barium fluorosilicate (Fm-3m), +4.5% biaxial strain in the (001) plane | vdW-DF-cx | calculated minimum direct energy gap: 6.494 eV
Sc3AlN4 (I4/mmm), -0.5% biaxial strain in the (001) plane | HSE06 | calculated minimum direct energy gap: 1.403 eV | strain energy: 0.805 meV per atom | average in-plane stress (tensile positive): -2.253 GPa